γ-polytype InSe (R3m) where Cd occupies 6.25% of the In sites, dopant density 1.1 × 10²¹ cm⁻³, bulk layered crystal, periodic array of neutral dopants, site beside 3 Se and 1 In (in its layer's lower half, along z), at the undoped r2SCAN+rVV10 lattice, site symmetry 3m by r2SCAN on r2SCAN+rVV10 geometries (remark: not checked against measurements; another form is close in energy, and other methods may prefer it) -> change from spin-orbit coupling in the Fermi level's depth in the band (undoped host with as many holes in rigid bands) 0.014 eV